HSE predicts that SrNiO₃ (P6₃mc) has an E_f of -1.75 eV atom⁻¹.